Computed values

At the PET-OMat-S (machine-learned potential) level, SnGeSb2Te5 in Cm (-1% biaxial strain in the (010) plane) shows an energy relative to the unstrained cell of 1.380 meV/atom and a mean in-plane stress, positive in tension of -0.636 GPa.

At the PBEsol level, a two-dimensional (2D) nanosheet of MoTe4Br (-1% uniaxial strain in its plane, at right angles to a shortest lattice vector) shows an energy relative to the unstrained cell of 0.172 meV/atom and a uniaxial stress, positive in tension of -0.121 N/m.

According to rVV10, ordered W0.5Mo0.5O3 in Pm (-1.2% uniaxial strain along [010]) has an energy relative to the unstrained cell of 1.354 meV/atom and a uniaxial stress, positive in tension of -2.732 GPa.

At the rSCAN level, O3-NaScO2 (+4.5% biaxial strain in the (0001) plane, other dimensions held) shows an energy relative to the unstrained cell of 47.74 meV/atom and a mean in-plane stress, positive in tension of 13.55 GPa.

According to PET-OMAD-S (machine-learned potential), Ti3Mo3C4Si2 in P3m1 (+1.6% biaxial strain in the (0001) plane, other dimensions held) has an energy relative to the unstrained cell of 7.915 meV/atom and a mean in-plane stress, positive in tension of 6.544 GPa.

At the PET-MAD-S 1.6 (machine-learned potential) level, ordered Mg0.25Zn0.75O in P3m1 (+2% uniaxial strain along [0001], other dimensions held) shows an energy relative to the unstrained cell of 2.980 meV/atom and a uniaxial stress, positive in tension of 4.029 GPa.

At the PW91 level, ordered Sn0.0625Si0.4375Ge0.5 in P-4m2 (+4.5% shear strain between [001] and [100]) shows an energy relative to the unstrained cell of 8.813 meV/atom and a shear stress of 2.724 GPa.

At the optB88-vdW level, CsAlSeTe in Fmmm (+3% uniaxial strain along [010], other dimensions held) shows an energy relative to the unstrained cell of 2.861 meV/atom and a uniaxial stress, positive in tension of 0.851 GPa.